Simulation summary

[DFT (LDA)] Ti2Bi (I4/mmm), (100) surface plane, 10.2-Å-thick slab: D(E) averaged from about 0.2 eV below to about 0.2 eV above EF = 1.639 states/eV per atom